{"compound": "ZnAlSbTe", "space_group": "Pmn2_1, orthorhombic", "system": "temperature: 300, grain: 20", "method": "hybrid DFT (HSE06)", "κ_L,c (300 K, BTE, HSE06) [W/(m K)]": 13.45}
{"compound": "CaGa2Te4", "space_group": "I422, tetragonal", "method": "a fit to the RPA's screening (on r2SCAN's bands)", "range-separation parameter μ [Å⁻¹]": 1.16}
{"compound": "Li4TiO4", "space_group": "Cmcm", "method": "hybrid DFT (HSE06)", "theoretical minimum direct band gap [eV]": 6.53}
{"compound": "Ba2MgTe3", "space_group": "Pnma, orthorhombic", "method": "HSE06, with r2SCAN's spin-orbit correction", "theoretical band gap energy E_g of the photodiode material [eV]": 2.06}
{"compound": "Co2Si-type distrontium germanide", "method": "DFT (r2SCAN)", "modulus of elasticity in shear [GPa]": 18, "Young modulus [GPa]": 45}
{"compound": "LiHgPO4", "space_group": "Pnma, orthorhombic", "method": "r2SCANh", "magnetization M [μB per atom]": 0.00}
{"compound": "Ti3CO3", "space_group": "P21/m", "method": "DFT (r2SCAN)", "E_form [eV atom⁻¹]": -2.55}
{"compound": "Sr2V3O9", "space_group": "Cc, monoclinic", "method": "r2SCAN+U", "bulk modulus [GPa]": 90}
{"compound": "ordered Mg0.75Zn0.25Te", "space_group": "P-43m, cubic", "method": "r2SCAN0", "high-frequency dielectric constant": 5.16, "lowest zone-centre optical mode frequency [cm-1]": 60, "maximum phonon frequency ω_max at Γ (with NAC) [cm-1]": 299}
{"compound": "Sc3SbTe3", "space_group": "Pm-3m", "system": "temperature: 300", "method": "Boltzmann equation in r2SCAN", "mean relative phonon linewidth at room temperature (BTE, r2SCAN) [%]": 1.36, "Wigner coherence term as a fraction of the total lattice thermal conductivity at room temperature (r2SCAN, Boltzmann transport) [%]": 2.74}
{"compound": "BiSc(BO3)2", "space_group": "R-3, rhombohedral", "method": "r2SCAN+rVV10", "bulk modulus [GPa]": 155}
{"compound": "Sc2SnTe4", "space_group": "Pnma", "method": "DFT (r2SCAN)", "magnetization M [μB per atom]": 0.00}